Simulation summary

compound	case	theory	remark	C 1s XPS binding energy referred to the vacuum level of the surface before adsorption and calibrated to a single measured peak [eV]
α-cristobalite SiO2(101) with 4.9 single silanols per nm²	C atom (in a molecule with no bond to the surface; bonded to 3 H and N; one of 8 alike) of intact adsorbed Sn(NMe2)4, coverage 0.61 per nm²	HSE06 ΔSCF on r2SCAN+rVV10 geometries	its lab check passed, but had no case like this	291.71